## sapphire (aluminum(III) oxide), Rh_i, charge +1, spin 1, about S6 symmetry, nucleus: O with 4 Al at 1.88 to 2.09 Å and 1 Rh at 2.15 Å, 2.15 Å from the atom with the most spin, mean of 6 alike
PBEsol on HSE06 geometries results
¹⁷O Fermi contact term: -33.3 MHz
¹⁷O dipolar hyperfine coupling T (A∥ = a_iso + 2T): -8.18 MHz
¹⁷O CQ: 1.78 MHz
net spin within the atom's Voronoi cell: 0.093 electrons